r2SCAN meta-GGA predicts that Ag₂AlY₂ (Immm) has an unscreened Drude plasma energy of 4.13 eV, a lowest bare plasma energy over all polarisations of 3.74 eV, a first (lowest) plasmon energy of 12.41 eV, a −ε′/ε″ (633 nm) of 0.96, a solar energy absorption of an opaque layer of 35 % and a T_lum (film thickness 10 nm) of 40 %. r2SCAN meta-GGA predicts that La₂PdSn₄ (Amm2) has an elastic stiffness C44 of 37.2 GPa, an elastic stiffness C55 of 40.6 GPa and an elastic stiffness C66 of 40.2 GPa. r2SCAN meta-GGA gives Pd7Pt3 (C2/m) a DOS at the Fermi level (SOC included) of 1.60 per eV per atom. r2SCAN meta-GGA gives Sb₂Ti₃V₃ (R32) a V NQCC (absolute value) of 1.61 MHz, a highest V NQR frequency of 0.341 MHz, an antimony electric field gradient (Vzz) of 0.53 ×10²¹ V/m², an EFG asymmetry parameter η at the Sb site of 0.85, a Sb NQCC (absolute value) of 6.95 MHz and a highest Sb NQR frequency of 1.88 MHz.